Simulation summary

W2CuSn (space group P3) by r2SCAN meta-GGA -> energy of formation 0.07 eV/atom
orthorhombic ordered Ge0.75Si0.25O2 (space group Cmmm) by HSEsol -> energy of formation -2.08 eV/atom
thortveitite (Sc2Si2O7) by r2SCAN meta-GGA -> energy of formation -3.44 eV/atom
CuV2S4 (space group Fd-3m) by GGA-PBEsol -> energy of formation -0.83 eV/atom